Computed values

| Crystal | Case | Theory | Remark | Result |
|---|---|---|---|---|
| gas-phase silylation Ru(EtCp)2 + SiH4 → Ru(EtCp)(SiH3) + EtCpH | EtCpH: 1-ethylcyclopentadiene | ωB97M-V//ωB97X-D3(BJ) | - | Eckart tunneling factor at the highest transition state (100 °C) 1; Eckart tunneling factor at the highest transition state (200 °C) 1; Eckart tunneling factor at the highest transition state (300 °C) 1; Eckart tunneling factor at the highest transition state (400 °C) 1 |
| gas-phase reaction Al(CH3CH(CH3)O)(CH3)2 + Si(NH2)4 → Al(NHSi(NH2)3)(CH3CH(CH3)O)(CH3) + CH4 | second reactant: a molecular model of an amino group; surface modeled: silicon nitride | ωB97M-V//ωB97X-D3(BJ) | - | Eckart tunneling factor at the highest transition state (100 °C) 3.1; Eckart tunneling factor at the highest transition state (200 °C) 2.1; Eckart tunneling factor at the highest transition state (300 °C) 1.7; Eckart tunneling factor at the highest transition state (400 °C) 1.5 |
| gas-phase proton-transfer reaction SiBr$_{4}$ + HI → SiBr$_{3}$I + HBr | - | ωB97M-V//ωB97X-D3(BJ) | - | Eckart tunneling factor at the highest transition state (100 °C) 1.3; Eckart tunneling factor at the highest transition state (200 °C) 1.2; Eckart tunneling factor at the highest transition state (300 °C) 1.1; Eckart tunneling factor at the highest transition state (400 °C) 1.1 |
| gas-phase abstraction Cu(iPr-amd) + H → Cu(CH3CH(CH3)NC(CH3)NC(CH3)CH3) + H2 | iPr-amd: N,N'-diisopropylacetamidinate | ωB97M-V//ωB97X-D3(BJ) | - | Eckart tunneling factor at the highest transition state (100 °C) 1; Eckart tunneling factor at the highest transition state (200 °C) 1; Eckart tunneling factor at the highest transition state (300 °C) 1; Eckart tunneling factor at the highest transition state (400 °C) 1 |
| gas-phase protolysis Ir(MeCp)(cod) + CH3OH → Ir(CH3O)(cod) + MeCpH | MeCpH: 1-methylcyclopentadiene, cod: 1,5-cyclooctadiene | ωB97M-V//ωB97X-D3(BJ) | - | Eckart tunneling factor at the highest transition state (100 °C) 1; Eckart tunneling factor at the highest transition state (200 °C) 1; Eckart tunneling factor at the highest transition state (300 °C) 1; Eckart tunneling factor at the highest transition state (400 °C) 1 |
| gas-phase reaction MoO2Br2 + SiH(OSiH3)3 → MoH(O)2Br + SiBr(OSiH3)3 | second reactant: a molecular model of a hydride; surface modeled: silica | ωB97M-V//ωB97X-D3(BJ) | - | Eckart tunneling factor at the highest transition state (100 °C) 1; Eckart tunneling factor at the highest transition state (200 °C) 1; Eckart tunneling factor at the highest transition state (300 °C) 1; Eckart tunneling factor at the highest transition state (400 °C) 1 |
| gas-phase reaction CoCp2 + Si(NH2)4 → Co(NHSi(NH2)3)Cp + CpH | second reactant: a molecular model of an amino group; surface modeled: silicon nitride | ωB97M-V//ωB97X-D3(BJ) | another of the model's groups binds in the highest saddle, which may lie too low | Eckart tunneling factor at the highest transition state (100 °C, quartet path) 2.1; Eckart tunneling factor at the highest transition state (200 °C, quartet path) 1.6; Eckart tunneling factor at the highest transition state (300 °C, quartet path) 1.4; Eckart tunneling factor at the highest transition state (400 °C, quartet path) 1.3 |
| the gas-phase protolysis TiCl4 + H2O2 → Ti(OOH)Cl3 + HCl | - | ωB97M-V//ωB97X-D3(BJ) | - | Eckart tunneling factor at the highest transition state (100 °C) 1.5; Eckart tunneling factor at the highest transition state (200 °C) 1.3; Eckart tunneling factor at the highest transition state (300 °C) 1.2; Eckart tunneling factor at the highest transition state (400 °C) 1.1 |
| gas-phase reaction Hf(MeCp)2(CH3)2 + Si(NH2)4 → Hf(NHSi(NH2)3)(MeCp)(CH3)2 + MeCpH | second reactant: a molecular model of an amino group; surface modeled: silicon nitride; MeCpH: 1-methylcyclopentadiene | ωB97M-V//ωB97X-D3(BJ) | another of the model's groups binds in the highest saddle, which may lie too low | Eckart tunneling factor at the highest transition state (100 °C) 5.8; Eckart tunneling factor at the highest transition state (200 °C) 2.7; Eckart tunneling factor at the highest transition state (300 °C) 1.9; Eckart tunneling factor at the highest transition state (400 °C) 1.6 |
| gas-phase proton-transfer reaction MoF$_{6}$ + N$_{2}$H$_{4}$ → Mo(NH$_{2}$NH)F$_{5}$ + HF | - | ωB97M-V//ωB97X-D3(BJ) | - | Eckart tunneling factor at the highest transition state (100 °C) 1; Eckart tunneling factor at the highest transition state (200 °C) 1; Eckart tunneling factor at the highest transition state (300 °C) 1; Eckart tunneling factor at the highest transition state (400 °C) 1 |
| gas-phase proton-transfer reaction NbBr$_{5}$ + HI → NbBr$_{4}$I + HBr | - | ωB97M-V//ωB97X-D3(BJ) | - | Eckart tunneling factor at the highest transition state (100 °C) 1.2; Eckart tunneling factor at the highest transition state (200 °C) 1.1; Eckart tunneling factor at the highest transition state (300 °C) 1.1; Eckart tunneling factor at the highest transition state (400 °C) 1.1 |
| gas-phase reaction HfI4 + Si(OH)(OSiH3)3 → Hf(OSi(OSiH3)3)I3 + HI | second reactant: a molecular model of a lone silanol; surface modeled: silica | ωB97M-V//ωB97X-D3(BJ) | another of the model's groups binds in the highest saddle, which may lie too low | Eckart tunneling factor at the highest transition state (100 °C) 1; Eckart tunneling factor at the highest transition state (200 °C) 1; Eckart tunneling factor at the highest transition state (300 °C) 1; Eckart tunneling factor at the highest transition state (400 °C) 1 |
| oxidative addition (OA) of gaseous CH$_{3}$CH$_{2}$I to gaseous Ir(acac)(CO)$_{2}$ giving gaseous Ir(C$_{2}$H$_{5}$)(acac)I(CO)$_{2}$ | acac: acetylacetonate | ωB97M-V//ωB97X-D3(BJ) | - | Eckart tunneling factor at the highest transition state (100 °C) 1.1; Eckart tunneling factor at the highest transition state (200 °C) 1.1; Eckart tunneling factor at the highest transition state (300 °C) 1.1; Eckart tunneling factor at the highest transition state (400 °C) 1 |
| gas-phase proton-transfer reaction MoO$_{2}$Br$_{2}$ + HI → MoO$_{2}$BrI + HBr | - | ωB97M-V//ωB97X-D3(BJ) | - | Eckart tunneling factor at the highest transition state (100 °C) 1.2; Eckart tunneling factor at the highest transition state (200 °C) 1.1; Eckart tunneling factor at the highest transition state (300 °C) 1.1; Eckart tunneling factor at the highest transition state (400 °C) 1.1 |
| gas-phase protolysis InCp + HCOOH → In(HCOO) + CpH | - | ωB97M-V//ωB97X-D3(BJ) | - | Eckart tunneling factor at the highest transition state (100 °C) 4.6; Eckart tunneling factor at the highest transition state (200 °C) 2.5; Eckart tunneling factor at the highest transition state (300 °C) 1.8; Eckart tunneling factor at the highest transition state (400 °C) 1.6 |
| the gas-phase oxidative addition MoCp(CO)(NO) + CH4 → MoH(CH3)Cp(CO)(NO) | - | ωB97M-V//ωB97X-D3(BJ) (ωB97X-V for some structures) | - | Eckart tunneling factor at the highest transition state (100 °C) 1; Eckart tunneling factor at the highest transition state (200 °C) 0.98; Eckart tunneling factor at the highest transition state (300 °C) 0.97; Eckart tunneling factor at the highest transition state (400 °C) 0.97 |
| gas-phase reaction MoOCl4 + C6H5OH → Mo(OC6H5)(OH)Cl4 | second reactant: a molecular model of a phenolic hydroxyl; surface modeled: an oxidised carbon mask, or a resist | ωB97M-V//ωB97X-D3(BJ) | - | Eckart tunneling factor at the highest transition state (100 °C) 3; Eckart tunneling factor at the highest transition state (200 °C) 1.9; Eckart tunneling factor at the highest transition state (300 °C) 1.5; Eckart tunneling factor at the highest transition state (400 °C) 1.4 |
| the gas-phase reaction Mo(cyclo[CH2CHCHCHCHCHCH])(CO)2 + Si(OH)(NH2)3 → MoH(cyclo[CH2CHCHCHCHCHCH])(OSi(NH2)3)(CO)2 | second reactant: a molecular model of a silanol on nitride; surface modeled: silicon nitride | ωB97M-V//ωB97X-D3(BJ) | - | Eckart tunneling factor at the highest transition state (100 °C) 1.6; Eckart tunneling factor at the highest transition state (200 °C) 1.4; Eckart tunneling factor at the highest transition state (300 °C) 1.2; Eckart tunneling factor at the highest transition state (400 °C) 1.2 |
| gas-phase silylation reaction Al(CH$_{3}$)$_{3}$ + SiH$_{2}$Cl$_{2}$ → Al(SiHCl$_{2}$)(CH$_{3}$)$_{2}$ + CH$_{4}$ | - | ωB97M-V//ωB97X-D3(BJ) | - | Eckart tunneling factor at the highest transition state (100 °C) 4.1; Eckart tunneling factor at the highest transition state (200 °C) 2.2; Eckart tunneling factor at the highest transition state (300 °C) 1.7; Eckart tunneling factor at the highest transition state (400 °C) 1.4 |
| the gas-phase abstraction NbF5 + SiCl3 → NbF4 + SiCl3F | - | ωB97M-V//ωB97X-D3(BJ) | - | Eckart tunneling factor at the highest transition state (100 °C) 1; Eckart tunneling factor at the highest transition state (200 °C) 1; Eckart tunneling factor at the highest transition state (300 °C) 1; Eckart tunneling factor at the highest transition state (400 °C) 1 |
| gas-phase reaction MoCl5 + SiH3NHSiH3 → Mo(N(SiH3)2)Cl4 + HCl | second reactant: a molecular model of an imide bridge; surface modeled: silicon nitride | ωB97M-V//ωB97X-D3(BJ) (ωB97X-V for some structures) | - | Eckart tunneling factor at the highest transition state (100 °C) 1.7; Eckart tunneling factor at the highest transition state (200 °C) 1.4; Eckart tunneling factor at the highest transition state (300 °C) 1.3; Eckart tunneling factor at the highest transition state (400 °C) 1.2 |
| the gas-phase ligand exchange NbF5 + SiH(CH3)3 → NbHF4 + SiF(CH3)3 | - | ωB97M-V//ωB97X-D3(BJ) | - | Eckart tunneling factor at the highest transition state (100 °C) 1; Eckart tunneling factor at the highest transition state (200 °C) 1; Eckart tunneling factor at the highest transition state (300 °C) 1; Eckart tunneling factor at the highest transition state (400 °C) 1 |
| formation of MoCl$_{4}$ and CO$_{2}$ from MoOCl$_{4}$ and CO by gas-phase O-atom transfer | - | ωB97M-V//ωB97X-D3(BJ) | - | Eckart tunneling factor at the highest transition state (100 °C, singlet path) 1.3; Eckart tunneling factor at the highest transition state (200 °C, singlet path) 1.1; Eckart tunneling factor at the highest transition state (300 °C, singlet path) 1.1; Eckart tunneling factor at the highest transition state (400 °C, singlet path) 1.1 |
| the gas-phase ligand exchange Ru(C2H5)Cp(CO)2 + AlI3 → RuCpI(CO)2 + Al(C2H5)I2 | - | ωB97M-V//ωB97X-D3(BJ) | - | Eckart tunneling factor at the highest transition state (100 °C) 1; Eckart tunneling factor at the highest transition state (200 °C) 1; Eckart tunneling factor at the highest transition state (300 °C) 1; Eckart tunneling factor at the highest transition state (400 °C) 1 |
| gas-phase ligand-exchange reaction SnCl$_{4}$ + SiH$_{2}$Cl$_{2}$ → SnHCl$_{3}$ + SiHCl$_{3}$ | - | ωB97M-V//ωB97X-D3(BJ) | - | Eckart tunneling factor at the highest transition state (100 °C) 1; Eckart tunneling factor at the highest transition state (200 °C) 1; Eckart tunneling factor at the highest transition state (300 °C) 1; Eckart tunneling factor at the highest transition state (400 °C) 1 |
| gas-phase reaction Hf(CH3)2Cp2 + cyclo[NHSiH2NHSiH2] → Hf(cyclo[NSiH2NHSiH2])(CH3)Cp2 + CH4 | second reactant: a molecular model of a silazane ring of two Si; surface modeled: silicon nitride | ωB97M-V//ωB97X-D3(BJ) | - | Eckart tunneling factor at the highest transition state (100 °C) 2.7; Eckart tunneling factor at the highest transition state (200 °C) 1.8; Eckart tunneling factor at the highest transition state (300 °C) 1.5; Eckart tunneling factor at the highest transition state (400 °C) 1.3 |
| gas-phase ligand-exchange reaction SiCl$_{4}$ + AlH$_{3}$ → SiHCl$_{3}$ + AlH$_{2}$Cl | - | ωB97M-V//ωB97X-D3(BJ) | - | Eckart tunneling factor at the highest transition state (100 °C) 1; Eckart tunneling factor at the highest transition state (200 °C) 1; Eckart tunneling factor at the highest transition state (300 °C) 1; Eckart tunneling factor at the highest transition state (400 °C) 1 |
| gas-phase abstraction Rh(cod)Cp + H → Rh(cyclo[CH2CH2CHCHCH2CHCHCH])Cp + H2 | cod: 1,5-cyclooctadiene | ωB97M-V//ωB97X-D3(BJ) | - | Eckart tunneling factor at the highest transition state (100 °C) 2.9; Eckart tunneling factor at the highest transition state (200 °C) 2; Eckart tunneling factor at the highest transition state (300 °C) 1.6; Eckart tunneling factor at the highest transition state (400 °C) 1.4 |
| gas-phase reaction HfCp2Cl2 + HOSiH2OSiH2OH → Hf(OSiH2OSiH2OH)CpCl2 + CpH | second reactant: a molecular model of a pair of neighbouring silanols; surface modeled: silica | ωB97M-V//ωB97X-D3(BJ) | - | Eckart tunneling factor at the highest transition state (100 °C) 3; Eckart tunneling factor at the highest transition state (200 °C) 1.9; Eckart tunneling factor at the highest transition state (300 °C) 1.6; Eckart tunneling factor at the highest transition state (400 °C) 1.4 |
| gas-phase reaction Si(CH3)3(OCH3) + Si(OH)(OSiH3)3 → Si(OH)(CH3)3 + Si(OCH3)(OSiH3)3 | second reactant: a molecular model of a lone silanol; surface modeled: silica | ωB97M-V//ωB97X-D3(BJ) | - | Eckart tunneling factor at the highest transition state (100 °C) 1; Eckart tunneling factor at the highest transition state (200 °C) 1; Eckart tunneling factor at the highest transition state (300 °C) 1; Eckart tunneling factor at the highest transition state (400 °C) 1 |
| the gas-phase ligand exchange ZrCl4 + Zn(C2H5)2 → Zr(C2H5)Cl3 + Zn(C2H5)Cl | - | ωB97M-V//ωB97X-D3(BJ) | - | Eckart tunneling factor at the highest transition state (100 °C) 1; Eckart tunneling factor at the highest transition state (200 °C) 1; Eckart tunneling factor at the highest transition state (300 °C) 1; Eckart tunneling factor at the highest transition state (400 °C) 1 |
| gas-phase oxidative addition of H₂ to PtCl₂(CO)₂ to form PtH₂Cl₂(CO)₂ | - | ωB97M-V//ωB97X-D3(BJ) | - | Eckart tunneling factor at the highest transition state (100 °C) 1.2; Eckart tunneling factor at the highest transition state (200 °C) 1.1; Eckart tunneling factor at the highest transition state (300 °C) 1.1; Eckart tunneling factor at the highest transition state (400 °C) 1.1 |